First-principles data

According to one-shot HSE06 on r2SCAN+rVV10 orbitals and geometries, an m-HfO$_{2}$ (100) slab in vacuum (P21/c, 6 cation layers) (H$_{2}$O adsorbed on both faces, 3 per 27 Å² on each) (remark: not checked against measurements; some molecules are loosely bound and turn easily; sensitive to the arrangement of H; the k-mesh can miss a band edge) has a depth of the valence band maximum below the higher of the two surface vacuum levels of 8.50 eV, an ionisation energy I measured to the lower of the slab's two vacuum levels of 7.26 eV, a higher-vacuum-level-side electron affinity of 2.54 eV, an E$_{EA}$ on the low-vacuum-level side of the slab of 1.31 eV and a calculated VBM–CBM gap (counting any surface states) of 6.0 eV. According to r2SCAN ΔSCF, an O atom (of a hydroxyl; neighbours Ga at 1.86 Å (which has 4 O), In at 2.14 Å (5 O); H at 1.038 Å; 1.04 Å from the defect) at interstitial H (charge +1; as a hydroxyl; nearest metals Ga at 2.4 Å, In at 2.7 Å, Ga at 2.8 Å, In at 2.9 Å and In at 3.1 Å) in amorphous InGaO_x (In/Ga = 1/1) (remark: a learned potential made the glass; includes a lasting rearrangement of the glass; without the cell's charged background, about 0.2 eV higher per unit of positive charge) has an O 1s core-level binding energy shift relative to the O average in the defect-free film of 1.06 eV. According to transition-state theory on rev-vdW-DF2//r2SCAN+rVV10, tricarbonyl(trimethylenemethane)ruthenium adsorbed on a full inhibitor layer of trimethylamine (bound by NMe3 → C3H8N* + ½ H2; 3.2 per nm²) on bare Ru(0001) (1.57 nm² cell) (remark: not checked against measurements; it binds more strongly between the inhibitors; rates may be too high at low temperature; with estimated vibrations) has a 150 °C rate constant for desorption as the intact molecule, as log10(k/s⁻¹) of 12.0. At the r2SCAN+rVV10 level, zinc blende GaN with Zn on 8.33% of the cation sites and Nb on 4.17% of the cation sites (stress-free, one quasi-random Ga42Zn4Nb2N48 cell) shows a N effective coordination number of 3.9 and a mean bond length at N sites of 1.951 Å. At the B3LYP-D4/C-PCM with no outer waters level, [Cu(C$_{6}$H$_{4}$O$_{2}$)(H$_{2}$O)$_{2}$] in aqueous solution (distorted tetrahedral, doublet, ligand bound by 2 phenolic O; ligand, in any protonation state: catecholate) (remark: a ligand is largely a radical, so the oxidation state is only formal) shows a shortest bond length from Cu to the ligand's phenolic O of 2.071 Å, a longest bond length from Cu to the ligand's phenolic O of 2.089 Å and a d(Cu–OH2) of 2.122 Å. According to rev-vdW-DF2, the reaction Ru(Me-amd)2(CO)* → Ru(Me-amd)2* + CO* on Ru/Si-terminated CsCl-type RuSi(110) (Me-amd: N,N'-dimethylacetamidinate) (remark: this method puts whole depositions too far uphill) has a ΔE$_{rxn}$ (species adsorbed separately) of -0.24 eV. At the DD-PBE0 on HSE06 geometries level, the (O$_{\mathrm{i}}$ + O$_{\mathrm{i}}$) complex in α-quartz silicon dioxide (charge +1, spin 1/2, about C2 symmetry, nucleus: O with 1 O at 1.16 Å, part of the defect and with the most spin, mean of 2 alike) shows an a$_{iso}$(¹⁷O) of -53.5 MHz, a ¹⁷O anisotropic HFCC A$_{aniso}$ (A∥ = A$_{iso}$ + 2A_aniso) of -95.7 MHz, a quadrupolar coupling constant χ of oxygen-17 of 9.88 MHz and a N↑ − N↓ in the atom's Voronoi cell of 0.510 electrons. According to PBE0-D3(BJ), gaseous [B(SMe)3]2 has a dipole moment of the molecule, μ of 0.01 D, a HOMO energy level of -6.66 eV, a calculated ε$_{LUMO}$ − ε$_{HOMO}$ of 6.27 eV, a zero-point vibrational energy of 646.1 kJ mol⁻¹, a S°(298 K) of 653 J/(mol K) and a wavenumber of the strongest IR-active mode in the harmonic approximation of 944 1/cm. According to r2SCAN ΔSCF on r2SCAN+rVV10 geometries, an S atom (in OS; bonded to O, and to Co and Si of the surface) of reacted SOCl2 (split into OS (on Co and Si) and 2 × Cl (on Co and Si)) on adsorbate-free (111) surface of CoSi$_{2}$ with Si/Co/Si as its top three atomic layers (adsorbed at an areal density of 0.91/nm²) (remark: its lab check passed, but had no case like this; other products may be lower) has an E$_{B}$(S 2p3/2) (E$_{F}$ = 0, calibrated to one experimental line) of 163.00 eV. At the ωB97M-V/SMD//B3LYP-D4 with no outer waters level, aqueous [Fe(CH3N5)(OH)(H2O)4]²⁺ (octahedral, sextet, ligand bound by 1 ring N, protonated at ring N; ligand, in any protonation state: 5-aminotetrazolate) shows a highest occupied molecular orbital (HOMO) energy of -9.831 eV, an E$_{LUMO}$ (possibly a diffuse state) of -1.613 eV, a continuum-model energy of solvation of -879.9 kJ mol⁻¹ and a dipole moment (origin at the center of mass) of 9.80 D. According to HSE06 ΔSCF on r2SCAN+rVV10 geometries, an N atom (in C4H12NSi; bonded to 2 C and Si, and to Al of the surface) of reacted SiMe2(NMe2)2 (split into C4H12NSi (on Al and N) and C2H6N (on Al)) on bare AlN(10-10) (coverage 1.08 per nm²) (remark: its lab check passed, but had no case like this; other products may be lower) has a N 1s core ionization energy (relative to the vacuum level of the surface with no adsorbate, calibrated using one experimental peak) of 404.63 eV and a binding energy offset of the nitrogen 1s photoemission peak from the substrate's own peak of 3.50 eV. At the r²SCAN level, orthorhombic Pca2₁ ZrO$_{2}$ (coherent (nucleation-free) switching through Pbcm, oxygen shifting across the cation planes, (001) film, +2% biaxial strain) (remark: not checked against measurements) shows a polarization reversal barrier of 157.2 meV per formula unit and a P$_{s}$ along c (ΔP/2) of 72.2 μC/cm2. According to r2SCAN+rVV10, polar o-ZrO$_{2}$ co-doped on the cation sublattice with Mg (3.12%) and Mo (3.12%) (cell and ions relaxed to zero stress, single Zr$_{30}$MgMoO$_{64}$ SQS cell) has a Mg effective coordination number of 6.2, a mean bond length at Mg sites of 2.164 Å, a Zr effective coordination number of 6.7, a mean bond length at Zr sites of 2.142 Å, a Mo effective coordination number of 6.0 and a mean bond length at Mo sites of 1.956 Å. According to scalar-relativistic CCSD(T), an isolated system of one neutral technetium atom and one neutral barium atom (lowest potential curve found, separated-atom asymptote set to zero) (remark: not checked against measurements) has a two-body interaction energy at 0.35 Å separation of 8940.8 eV, a two-body interaction energy at 0.4 Å separation of 6173.7 eV, a two-body interaction energy at 0.45 Å separation of 4457.3 eV, a two-body interaction energy at 0.5 Å separation of 3306.6 eV, a two-body interaction energy at 0.7 Å separation of 1088.7 eV and a two-body interaction energy at 0.8 Å separation of 661.8 eV. At the PBEsol on r2SCAN geometries level, the Ru$_{\mathrm{i}}$ defect in tantalum metal (P4$_{2}$/mnm, No. 136) (remark: not checked against measurements) shows a heat of solution of Ru from bulk ruthenium of 2.13 eV. According to ωB97M-V//PBE0-D3(BJ), the gas-phase reaction PH2(NEtMe) → PH2(NHMe) + C2H4 (remark: not checked against measurements) has a ΔH^‡(298 K), single step of 288.0 kJ mol⁻¹, an activation Gibbs energy ΔG‡ at 298 K and 1 bar for a single step of 289 kJ mol⁻¹, an activation Gibbs energy ΔG‡ at 500 K and 1 bar for a single step of 289 kJ mol⁻¹ and an activation Gibbs energy ΔG‡ at 700 K and 1 bar for a single step of 290 kJ mol⁻¹.